At the HSE06@PBE level, hafnium zirconate (HfZrO4) in No. 7 (-2.4% biaxial strain in the (001) plane, other dimensions held) shows a computed energy gap of 6.22 eV. According to PBE, Mo4W3 in No. 69 (-0.8% biaxial strain in the (001) plane) has a distance from W to its farthest first-shell neighbor of 2.766 Å and a strain perpendicular to the (001) plane of 0.710 %. According to PBE+D3(BJ), Al2SbAs in P-4m2 has an elastic stiffness coefficient c13 of 45.74 GPa, an elastic stiffness coefficient c33 of 93.58 GPa, an elastic stiffness coefficient c44 of 44.77 GPa, a Poisson's ratio ν_H in the Hill approximation of 0.261, a theoretical Vickers hardness (H_v, empirical model) of 5.302 GPa and an isotropic aggregate V_P of 5.206 km/s. At the PBEsol level, BiSnCuAu in No. 156 shows an average volume per atom of 21.7 Å³ per atom.